DFT results

La9B3C6Br5 (space group Pmmn) / r2SCAN / cell volume per atom 22.4 Å³ per atom
WTcIr2 (space group Cmcm) / r2SCAN / cell volume per atom 14.4 Å³ per atom